First-principles data

rock-salt MgO, P incorporated on the O sublattice (P_O), charge +1, spin 1, about D3d symmetry, nucleus: Mg with 5 O at 1.93 to 2.15 Å and 1 P at 2.35 Å, 2.35 Å from the atom with the most spin, mean of 6 alike | HSE06 hybrid DFT | ²⁵Mg NQCC -7.26 MHz | EFG asymmetry parameter η 0.01 | spin density integrated over the atom's Voronoi cell 0.040 electrons | integrated s spin density inside the atomic PAW sphere 0.002 electrons | p-projected spin magnetization within the atom's PAW sphere 0.005 electrons | d contribution to the site's PAW-sphere spin magnetisation 0.004 electrons